{"formula": "Sn2NbSe6", "sg": "C2/m, no. 12", "xc": "r2SCAN-L", "remark": "doubtful: it includes the strain energy of another functional's geometry", "formation energy [eV/atom]": -0.5}